Q: What does DD-PBE0 on HSE06 geometries give for the B_{Ga}-Zn_{Ga} complex in alpha-GaN (charge 0, spin 1/2, about C1 symmetry, nucleus: Ga with 4 N at 1.92 to 1.94 Å, 1.93 Å from the atom with the most spin) (remark: the isotropic part lacks core polarization)?
A: The isotropic hyperfine parameter a(⁶⁹Ga) is -101 MHz and the dipolar hyperfine coupling T(⁶⁹Ga) (A∥ = A_iso + 2T) is -1.15 MHz.